Computed values

The recoil ejection of H from the surface of initially bare Ge(100), with buckled dimers (p(2×2)), then modified (added HCl: 1.6 per nm²) (kick along the outward normal to the H atom, which has 1 H-Ge bond to the surface and lies 0.51 Å below the highest atom, 1.28 nm² cell at 0 K) was studied in r2SCAN (remark: Bader's method divides the host's own bonds unreliably), where its mean Bader charge of the Ge bonded to it (before the kick) equals 0.29 e.